Computed values

* an isolated pair of neutral P and Ti atoms, lowest electronic state found, relative to the separate atoms: scalar-relativistic MP2 (remark: not checked against measurements) interaction energy at a separation of 0.15 Å 11368.5 eV, interaction energy at a separation of 0.2 Å 6511.2 eV, interaction energy at a separation of 0.25 Å 4146.7 eV, interaction energy at a separation of 0.3 Å 2822.1 eV, interaction energy at a separation of 0.35 Å 1925.4 eV, interaction energy at a separation of 0.4 Å 1352.3 eV
* polar orthorhombic ZrO2 (space group 29) with a cation-site Si fraction of 6.25%, (111) film at -2% biaxial strain, one quasi-random Zr30Si2O64 cell: r2SCAN+rVV10 (remark: the polar phase is strongly distorted) average transverse effective charge Z*T of Si 4.23 e, average transverse effective charge Z*T of Zr 5.35 e, average transverse effective charge Z*T of O -2.64 e
* gas-phase fragmentation of Ni(NH2) into atomic nickel and NH2: r2SCAN-D4//ωB97X-D3(BJ) (remark: not checked against measurements; the double hybrid and the other functionals disagree; an electronic state is unsure) bond cleavage energy at 0 K 2.80 eV
* low-density a-InGaZnO4 model with ρ = 4.75 g·cm⁻³, O atom (bonded to 1 In, 1 Ga and 1 Zn; to 2 In, 1 Ga and 1 Zn without the defect; 3.53 Å from the defect) at an O vacancy holding two H (charge 0; as two H on metals; the missing O was bonded to 2 In and 1 Zn; nearest metals In at 2.1 Å, In at 2.5 Å, Zn at 2.5 Å, Zn at 2.6 Å and Zn at 3.7 Å): r2SCAN (remark: such values missed their lab check; a learned potential made the glass) nuclear quadrupole coupling constant C_Q of ¹⁷O 4.26 MHz, EFG asymmetry parameter η 0.01
* tetragonal (P42/nmc) Hf0.5Zr0.5O2 with La on 12.5% of the cation sites and F on 6.25% of the anion sites, stress-free, one quasi-random Hf14Zr14La4O60F4 cell: r2SCAN+rVV10 (remark: the tetragonal cell is distorted, and is tetragonal only on average) mean net Bader charge of La 2.16 e, mean net Bader charge of Hf 2.73 e, mean net Bader charge of Zr 2.70 e, mean net Bader charge of O -1.36 e, mean net Bader charge of F -0.81 e
* single K atom on S-deficient freestanding monolayer 1T-SnS2, one S atom removed from the top surface, where it lands from above, in a periodic sheet of 47 atoms: HSE06+rVV10 on r2SCAN+rVV10 geometries top filled electronic level, measured from the vacuum level on the side where the atom sits -4.89 eV, energy of the lowest unoccupied state referenced to the atom-side vacuum level -4.24 eV
* isolated neutral As–Sb atom pair, lowest electronic state found: scalar-relativistic r2SCAN energy of the highest occupied orbital at an internuclear distance of 0.3 Å -2.93 eV, energy of the highest occupied orbital at an internuclear distance of 0.35 Å -3.76 eV, energy of the highest occupied orbital at an internuclear distance of 0.4 Å -1.07 eV, energy of the highest occupied orbital at an internuclear distance of 0.45 Å -2.64 eV, energy of the highest occupied orbital at an internuclear distance of 0.5 Å -3.75 eV, energy of the highest occupied orbital at an internuclear distance of 0.6 Å -3.26 eV
* α-In2Se3-type monolayer of In2Se3 in its polar form, the polar form is taken with its fourfold metal below and sixfold above, doped by two symmetric gates, carriers at 300 K, atoms held fixed, steps are vacuum above minus below, each extrapolated to the plane midway between the outermost atoms: r2SCAN+rVV10 (remark: not checked against measurements) electrostatic potential difference across the stack at a hole concentration of 10×10¹³ cm⁻² -1032.1 mV, electrostatic potential difference across the stack at a hole concentration of 3×10¹³ cm⁻² -1263.4 mV, electrostatic potential difference across the stack at a hole concentration of 1×10¹³ cm⁻² -1329.2 mV, potential step at charge neutrality -1362.1 mV, out-of-plane potential step at electron sheet concentration ns = 1×10¹³ cm⁻² -1326.5 mV, out-of-plane potential step at electron sheet concentration ns = 3×10¹³ cm⁻² -1254.7 mV
* vapor-phase ligand metathesis of MoO2Br2 with SiH2Cl2 giving MoH(O)2Br and SiHBrCl2: transition-state theory with Eckart tunneling on r2SCAN-D4//ωB97X-D3(BJ) (remark: not checked against measurements) log10 k at 100 °C (high-pressure limit, k in cm³ molecule⁻¹ s⁻¹) -29.7, log10 k at 200 °C (high-pressure limit, k in cm³ molecule⁻¹ s⁻¹) -26.6, log10 k at 300 °C (high-pressure limit, k in cm³ molecule⁻¹ s⁻¹) -24.6, log10 k at 400 °C (high-pressure limit, k in cm³ molecule⁻¹ s⁻¹) -23.2
* the gas-phase dissociation AlCl2(SMe)⁻ → AlCl2 + SMe⁻: ωB97M-V//ωB97X-D3(BJ) (remark: not checked against measurements) dissociation energy at 0 K 2.99 eV
* elementary step CF2C(O)O* + * → CFC(O)O* + F* on Ir(111): optB88-vdW//rev-vdW-DF2 (remark: the same calculation in rev-vdW-DF2 missed its lab check) activation energy from the adsorbed reactant 0.40 eV
* OH adsorbed on amorphous SiO2 with 4.1 F per nm², coverage 0.69 per nm², intact: ωB97M-V//r2SCAN+rVV10 (remark: not checked against measurements; one small patch, and a learned potential made the glass; the surface is metastable, as it has a lower form) adsorption energy E_ads (negative = exothermic) -0.16 eV
* aqueous Ga-P scission with H3PO4 as the etching species (Ga(OH)2(H2O)-PH2 cluster for GaP), 3 further explicit waters, etchant at 1 mol/L, a path on which the metal first binds the new group: ωB97M-V/SMD//B3LYP-D4 (remark: this method missed its lab check; the metal has fewer neighbors than in many solids, so may react far more easily than its film; the metal may hold too few waters; ωB97M-V's barriers on metals are below measured ones) gas-phase electronic contribution to ΔG‡ at 25 °C 141.9 kJ mol⁻¹, solvation contribution to the Gibbs free energy of activation (implicit solvent, 25 °C) -57.9 kJ mol⁻¹, zero-point vibrational energy (ZPVE) contribution to the Gibbs energy of activation at 25 °C -11.8 kJ mol⁻¹, thermal contribution to the activation enthalpy (excluding zero-point energy) at 25 °C -2.5 kJ mol⁻¹, ΔG‡ − ΔH‡ at 25 °C (entropic term, −TΔS‡) 5.3 kJ mol⁻¹
* pristine NiAl(110), reaction Hf(NMe2)4 → Hf(NMe2)3* + NMe2* (Hf(NMe2)4 = tetrakis(dimethylamido)hafnium) at a full inhibitor layer of aniline (bound by aniline → C6H6N* + ½ H2; 4.3 per nm²), less one molecule per cell,, 0.92 nm² cell, gas at 10 Pa: transition-state theory on optB88-vdW//r2SCAN+rVV10 (remark: not checked against measurements; a structure isn't fully relaxed; a surface atom is drawn up, over an unknown barrier; crowded by its periodic images; from a constrained structure, not a true saddle; the final products' energy is unknown; with estimated vibrations) log₁₀ of the net reaction rate per surface site (s⁻¹) at 150 °C, side reactions ignored -26.2, log₁₀ of the net reaction rate per surface site (s⁻¹) at 250 °C, side reactions ignored -22.5, log₁₀ of the net reaction rate per surface site (s⁻¹) at 350 °C, side reactions ignored -19.9
* Y-doped layered hexagonal GaN (33.3% of cation sites, layers held flat), clamped to the wurtzite phase's (0001) plane at +2% biaxial strain, one quasi-random Ga32Y16N48 cell: r2SCAN+rVV10 ECN of Ga 3.4, mean bond length of gallium atoms 1.936 Å, ECN of Y 4.4, mean bond length of yttrium atoms 2.235 Å, ECN of N 3.1, mean bond length of nitrogen atoms 1.990 Å
* MoF2 adsorbed on Mo(110) precovered with 6.2 I per nm², 1.12 nm² cell: rev-vdW-DF2 total net Bader charge summed over the adsorbate atoms -0.39 e, Δφ on adsorption 0.50 eV, upper end of the adsorbate's harmonic vibrational spectrum 542 cm-1
* F interstitial at the (011) twin boundary of C54-type TiSi2, one solute atom per 1.13 nm², with a the shortest axis and c the longest: PBEsol (remark: not checked against measurements) segregation energy at the most stable site, relative to an interstitial site in bulk TiSi2 (negative = favourable) -1.21 eV
* (010)-oriented freestanding β-Ga2O3 (C2/m) film 10 cation layers thick, indexed on a 12.2 × 3.0 × 5.8 Å cell, with 3 HCl taken up on each face per 69 Å² cell: r2SCAN+rVV10 (remark: not checked against measurements; sensitive to the arrangement of H) mean bond length of Cl bound to 1 cation (at the face with the higher vacuum level) 2.19 Å, mean Bader charge of Cl bound to 1 cation (at the face with the higher vacuum level) -0.60 e, mean d(M–O_2c) on the higher-E_vac face 1.83 Å, mean Bader charge qB of oxygen with 2 cation neighbours at the face where the vacuum level is higher -1.25 e, mean d(M–O_3c) on the higher-E_vac face 1.88 Å, mean Bader charge qB of oxygen with 3 cation neighbours at the face where the vacuum level is higher -1.28 e
* monoclinic HfO2 (P21/c), F on O's site next to a vacancy of O, on the O site with 3 Hf neighbours at a mean 2.08 Å and the O site with 3 Hf neighbours at a mean 2.08 Å, net spin 1 μB at charge +2 and 0 μB at charge +1, in a metastable form at charge +1: DD-r2SCAN (remark: the pair isn't bound at some charges; such values missed their lab check) spectral width of the emission at T = 0 K (e⁻ capture, initial q = +2) 0.47 eV
* Ru(0001) precovered with one monolayer of H in threefold fcc hollows, reaction Ru(EtCp)2 → Ru(EtCp)* + EtCp* (Ru(EtCp)2 = bis(ethylcyclopentadienyl)ruthenium), 1.01 nm² cell: r2SCAN+rVV10 (remark: this method missed its lab check on barriers; crowded by its periodic images; the saddle may be that of another motion) activation barrier from the adsorbed state 2.06 eV, apparent activation energy relative to the separated reactants 1.11 eV
* oxygen vacancy (V_O) close to the interface between amorphous HfO2 and amorphous In2O3, 2.6 Å into the amorphous In2O3 from interface 2, total charge 0, reaction: the O vacancy + H2 → 2 H on its cations: r2SCAN + transition-state theory with a kT/h prefactor (remark: one path at one site in one model; may include a change elsewhere in the stack; not checked against measurements) decadic logarithm of the ZPVE-corrected rate constant of the reverse reaction in s⁻¹ at 125 °C -0.4, decadic logarithm of the ZPVE-corrected rate constant of the reverse reaction in s⁻¹ at 400 °C 5.3
* amorphous In-Ga-Zn-O (In:Ga:Zn = 5:1:6), Zn atom (bonded to 4 O; 3.77 Å from the defect) at an O vacancy (charge 0; the missing O was bonded to 2 In and 2 Zn; nearest metals Zn at 1.7 Å, In at 1.8 Å, In at 2.0 Å, Zn at 2.4 Å and Zn at 3.1 Å): HSE06 on r2SCAN geometries (remark: such values missed their lab check; a learned potential made the glass) QCC C_Q for Zn-67 15.5 MHz
* gaseous TiCl3(NSi2H6), name: trichloro(disilylamido)titanium: ωB97M-V//ωB97X-D3(BJ) (remark: the ion is at best metastable) energy change on structural relaxation of the cation after vertical ionization -0.65 eV
* dissociation of adsorbed SiF3I into SiF3* and I* on Si-terminated t-WSi2(112) (tetragonal): harmonic transition-state theory on rev-vdW-DF2 (remark: this method missed its lab check on barriers) 200 °C forward rate constant, log10(k/s⁻¹) 9.5, 300 °C forward rate constant, log10(k/s⁻¹) 10.0, 400 °C forward rate constant, log10(k/s⁻¹) 10.4, log10 of the reverse rate constant in s⁻¹ at 300 °C, per site at unit coverages -2.9, log10 of the probability of reaction per surface impingement from the gas at 300 °C -3.3